Calculated properties

- intermetallic Mg2ScPd9 [No. 166]: AM05 N(E) within ~0.4 eV of E_F 0.649 states/eV per atom
- Ti2Nb2WRu3 [P4mm], P4mm order with 17% unlike pairs: r2SCAN N(E) within ~0.4 eV of E_F 0.570 states/eV per atom
- Ca4Ga2GeIr4Si [No. 107]: r2SCAN N(E) within ~0.4 eV of E_F 0.397 states/eV per atom
- neptunium nickel silicide (NpNi2Si2) [No. 139], +2.25% biaxial strain in the (110) plane: mBEEF N(E) within ~0.4 eV of E_F 0.917 states/eV per atom, spin polarization P close to the Fermi level -6.89 %, largest atomic spin magnetic moment 3.437 μB